r2SCAN meta-GGA gives a single ruthenium impurity atom in ordered TiGe₀.₂₅Si₀.₇₅ [P2₁/m, #11] an enthalpy of dissolution per Ru atom of 0.24 eV, an E_sol(Ru) at the solubility limit of 1.42 eV and a change in supercell volume due to one Ru atom of -2.4 Å^3.
r2SCAN meta-GGA gives a dilute Ru solute in Fe3Co7 [C2/m] an enthalpy of dissolution per Ru atom of 0.34 eV, an E_sol(Ru) at the solubility limit of 0.34 eV and a change in supercell volume due to one Ru atom of 3.4 Å^3.
r2SCAN meta-GGA gives a dilute Ru solute in Fe5Ir4 [I4/mmm] an enthalpy of dissolution per Ru atom of 0.10 eV, an E_sol(Ru) at the solubility limit of 0.10 eV and a change in supercell volume due to one Ru atom of 1.8 Å^3.
r2SCAN meta-GGA predicts that a single ruthenium impurity atom in CNTa₄ [C2/m, #12] has an enthalpy of dissolution per Ru atom of 1.38 eV, an E_sol(Ru) at the solubility limit of 1.81 eV and a change in supercell volume due to one Ru atom of -0.7 Å^3.